Calculated properties

LDA gives a rutile TiO2 supercell (16 formula units) with 1 Al and 1 P substituting for Ti atoms (lowest-energy configuration found, relaxed to zero stress, space group P1, ideal rutile axes with a ≤ b, single domain at 0 K and constant strain) (remark: the same calculation in r2SCAN+rVV10 missed its lab check; the rutile cell can't hold a distortion that may lower it; the cell is polar, so this may be a frozen ferroelectric's response; undoped rutile TiO2 comes out much too soft) a mean static permittivity of 106, a static permittivity along a of 92.3, a static permittivity along b of 91.9 and a static permittivity along c of 133.
r²SCAN gives the molecular O2 interstitial defect in low-density a-InGaZnO4 (5.53 g/cc) (site bordering a void, geometry at charge 0: spin-triplet O2, both O atoms without metal bonds) (remark: a learned potential made the glass; not checked against measurements, and a related check on crystals missed; one site in one model) an effective correlation energy U of 0.25 eV.
PBE0-D3(BJ)//ωB97X-D3(BJ) gives the gas-phase ion-pair formation e⁻ + HNMe2 → NHMe⁺ (rearranged) + CH3⁻ + e⁻ (parent molecule: dimethylamine) (remark: not checked against measurements) a thermochemical threshold energy at 0 K of 9.50 eV.
r²SCAN predicts that interstitial C in CuAl2 (I4/mcm) (θ phase structure, 96-site supercell) has a Bader charge of C of -2.62 e, a shortest C-Al distance of 1.96 Å, a coordination number of C of 4, a relaxation volume of 7.5 Å³, a lowest principal value of the elastic dipole tensor of 4.5 eV and a middle principal value of the elastic dipole tensor of 4.5 eV.
r2SCAN+rVV10 gives the band of the Si-H stretch of SiH bonded to three Si (one mode per cell) at the reacting site before the step N-H* + SiMe3(NMe2) → N-SiMe3* + HNMe2 on Si(100)-(2×1) with coadsorbed NH2 and H (one pair per dimer, all NH2 along one edge of the dimer row) (cell area 1.2 nm²) a harmonic wavenumber of 2124 cm-1, an anharmonic wavenumber (Morse estimate) of 2042 cm-1 and a harmonic wavenumber with D in place of H of 1527 cm-1.
PBE0-D3(BJ)//ωB97X-D3(BJ) gives the entrance-channel complex of the gas-phase RhH(CO)4 + CH3 → Rh(CO)4 + CH4 abstraction (calculated as a doublet) (remark: not checked against measurements) an enthalpy at 298 K relative to the separated reactants of -1.1 kJ/mol.
r2SCAN + one-dimensional multiphonon theory with HSE06 coupling predicts that Rh substituting for Si (Rh_Si) in 4H-silicon carbide (P6_3mc) (h configuration on the Si sublattice, M(q = -1) = 2 μ_B, M(q = -2) = 3 μ_B) (remark: such values missed their lab check badly, and real capture can be far faster) has a direct multiphonon capture cross-section at 300 K (electron capture at charge -1) of 3.2e-17 cm².
PBEsol ΔSCF on r2SCAN+rVV10 geometries predicts that a C atom (in C4H9AlO; bonded to H, O and 2 C) of the adsorbed product of the step O-AlMe(OiPr)* + H → O-Al(OiPr)(CH2)* + H2 (earlier: AlMe2(OiPr) monomer binds at O-H and loses Me as CH4) on (101) face of alpha-cristobalite SiO2 carrying 4.9 hydroxyls per square nanometre as single silanols (at a coverage of 0.61/nm²) (remark: not checked against measurements; the product may have lower forms) has a core-level C 1s binding-energy shift (relative to C bonded to H, O and 2 C in gaseous AlMe2(OiPr)) of -0.16 eV.
ωB97M-V/C-PCM//B3LYP-D4 predicts that the aqueous cleavage of the Al-O bond of Al(OH)2(H2O)-OAl(OH)2(H2O) (a cluster model of Al2O3) by Cl⁻ (3 further explicit waters, etchant at 1 mol/L, a path on which the metal first binds the new group) (remark: this method missed its lab check; the change with temperature is unreliable; the metal has fewer neighbors than in many solids, so may react far more easily than its film; the metal may hold too few waters; ωB97M-V's barriers on metals are below measured ones; forms with a further bridge, which can be much lower, were left out) has a log10 of the Eyring rate per bond in s⁻¹ (80 °C, 1 mol/L of etchant) of 7.3.
B3LYP-D4/C-PCM gives the third intermediate in the aqueous cleavage of the Si-N bond of Si(NHSiH3)2F-NHSiH3 (a cluster model of silicon nitride) by water (helped by ethylenediamine) (3 further explicit waters, etchant at 1 mol/L, associative path; at this point: adduct) a Si-N distance (bond to the leaving group) of 2.037 Å, a Si-O distance (new bond) of 1.670 Å and an angle between the new bond and the bond to the leaving group of 87 degrees.
LAK + Landauer transport gives sulfur on the Co sublattice at the Σ11 (113)[1-10] symmetric tilt grain boundary in fluorite CoSi2 (solute coverage 1.07 atoms/nm²) (remark: the same calculation in r2SCAN missed its lab check on pure metals' clean boundaries; may not be converged) a specific resistance added to the clean boundary's of 0.1 fΩ m², a specific resistance of 2.16 fΩ m², a mean electron reflection probability of 63.2 % and a Landauer conductance per area of 0.2921 ×10¹⁵ S/m².
HISS gives a substitutional nitrogen impurity (N_O) in an amorphous oxide of In and Zn in the atomic ratio 1:3 (O site originally coordinated by three Zn (1.93, 1.96, 2.19 Å) and one In (2.17 Å), EF at the CBM, relative to ½N2 and ½O2) (remark: a learned potential made the glass; not checked against measurements, and a related check on crystals missed; a single hole may be bound too weakly; one site in one model) a formation energy (charge 0) of 4.56 eV.
ωB97M-V//ωB97X-D3(BJ) gives the Al⁺ + Br dissociation channel of isolated AlBr⁺ (remark: not checked against measurements) a dissociation energy at 0 K of 1.09 eV.
r2SCAN+rVV10 on rescaled rev-vdW-DF2 geometries gives O at a subsurface interstitial site of the Al/Sc-terminated Al3Sc(111) surface (areal oxygen concentration 1.1 nm⁻², lowest-energy configuration with the atom 2.15–4.3 Å below the surface) (remark: the same calculation in rev-vdW-DF2 missed its lab check on pure metals) an absorption energy (O taken from gaseous H2O minus H2, negative if exothermic) of -0.83 eV and an energy relative to O on the surface of 1.53 eV.
harmonic transition-state theory on r2SCAN+rVV10//rev-vdW-DF2 gives the reaction W((CH3)3CN)2(N(CH3)2)* → W((CH3)3CN)2* + N(CH3)2* on Si-terminated tetragonal WSi2(112) (remark: the same calculation in rev-vdW-DF2 missed its lab check on barriers; the barrier may be too low, as DFT didn't follow the whole path) a log10 of the forward rate constant in s⁻¹ (200 °C) of 9.8, a log10 of the forward rate constant in s⁻¹ (300 °C) of 10.5, a log10 of the forward rate constant in s⁻¹ (400 °C) of 11.0 and a log10 of the backward rate constant in s⁻¹ (300 °C, per site at unit coverages) of 2.7.
r²SCAN predicts that an O atom (bonded to 3 Ga; 3.84 Å from the defect) at an O vacancy (charge 0; the missing O was bonded to 3 Ga; nearest metals Ga at 1.5 Å, Ga at 1.6 Å, Ga at 2.5 Å, Ga at 3.3 Å and Ga at 3.3 Å) in am-Ga2O3 (remark: such values missed their lab check; a learned potential made the glass) has a quadrupole coupling C_Q of ¹⁷O of 6.08 MHz and a field-gradient asymmetry η of 0.46.
r²SCAN predicts that a Si vacancy near the interface of pseudomorphic Si0.75Ge0.25 on Si(001) (4.8 Å into the Si0.75Ge0.25 from interface 1, at a site bonded to 4 Si) (remark: one site in one model; a nearby site is lower; a lower state of another sort isn't counted; includes a wider rearrangement of the stack; the same calculation in HSE06 missed its lab check) has a transition level above valence band of Si0.75Ge0.25 (0/-1) of 0.31 eV and a transition level above valence band of Si0.75Ge0.25 (-1/-2) of 0.54 eV.
ωB97M-V/SMD//B3LYP-D4 gives the Ge-Ge cleavage step of SiGe etching by aqueous HF (modeled with the Ge(SiH3)2(OH)-GeH3 cluster) (explicit solvation by 3 extra waters, 1 molar etchant, direct channel, not via an adduct) (remark: this method missed its lab check; ωB97M-V's barriers for Ge and SiGe are far above those from measured etch rates) a Gibbs energy barrier at 25 °C (largest rise from the reactants or any minimum reached first) of 138.3 kJ/mol, a log10 of the Eyring rate per bond in s⁻¹ (25 °C, 1 mol/L of etchant) of -11.4 and a log10 of the second-order Eyring rate constant per bond in L mol⁻¹ s⁻¹ (25 °C, dilute limit) of -11.4.
r2SCAN-D4//PBE0-D3(BJ) predicts that the gas-phase reaction TeH(OMe) → TeH2 + HCHO (remark: not checked against measurements) has a reaction enthalpy at 298 K of 29.3 kJ/mol.
scalar-relativistic CCSD(T) gives an isolated pair of neutral Ti and Rb atoms (lowest electronic state found, head-on collision, by centre-of-mass energy) (remark: not checked against measurements; less sure, as one determinant describes the pair poorly) a distance of closest approach (at 1 eV) of 2.398 Å and a distance of closest approach (at 3 eV) of 2.034 Å.
r2SCAN+rVV10 predicts that wurtzite GaN with Gd on 33.3% of the cation sites ((0001) film at +1% biaxial strain, one quasi-random Ga32Gd16N48 cell) has a density of 6.911 g/cm³, an effective polar phonon frequency (perpendicular to c) of 462 cm-1 and an effective polar phonon frequency (along c) of 382 cm-1.
r2SCAN+rVV10 predicts that hydroxylated monoclinic HfO2(-111) with 2.3 terminal and 2.3 bridging OH per nm², after adsorption of 3.1 HCl per nm² (1.31 nm² surface cell) (remark: a rebuilt layer, which a real surface needn't reach) has a number of broken back bonds in the cell of 1.
r2SCAN+rVV10 with PBEsol's Born charges and ε∞ predicts that an anatase cell of 8 TiO2 units in which lanthanum replaces 2 of the titanium atoms and fluorine replaces 2 of the oxygen atoms (most stable configuration found, cell and ions fully relaxed, P-1 symmetry, ideal anatase axes (a ≤ b), single-domain response at fixed strain, T = 0 K) (remark: this method missed its lab check; the anatase cell is partly reconstructed) has a mean static permittivity of 57.3, a static permittivity along a of 55.6, a static permittivity along b of 59.0 and a static permittivity along c of 57.4.
ωB97M-V/SMD//B3LYP-D4 gives H3O⁺-assisted In–P bond oxidation by H2O2 in aqueous solution for the In(OH)2(H2O)-PH2 cluster model of InP (microsolvated by 3 additional waters, 1 M etchant with its components preassociated, oxidation via a stepwise route) (remark: this method missed its lab check; probably too high, as this functional overestimates saddles with a long O-O bond; includes the metal's uptake of water; the metal may hold too few waters) an electronic energy of the first transition state relative to the separated reactants (P-O forms, O-O breaks and 2 H transfers) of -6.8 kJ/mol.